amorphous InGaZnO4 (a-InGaZnO4), O atom (neighbours Ga at 1.90 Å (which has 3 O), Zn at 2.03 Å (4 O), In at 2.18 Å (6 O), In at 2.64 Å (6 O); 2.86 Å from the defect) at an O vacancy (charge +1; the missing O was bonded to 1 Ga and 2 Zn; nearest metals Ga at 1.7 Å, Zn at 2.1 Å, Zn at 2.4 Å, Ga at 3.2 Å and Ga at 3.4 Å) by LAK on r2SCAN geometries (remark: not checked against measurements; a learned potential made the glass; it may ionize in a larger cell; this form is never the stable one in HSE06) -> isotropic ¹⁷O hyperfine coupling -95.0 MHz, principal ¹⁷O hyperfine value (smallest in size) -86.0 MHz, principal ¹⁷O hyperfine value (middle in size) -86.0 MHz, principal ¹⁷O hyperfine value (largest in size) -112 MHz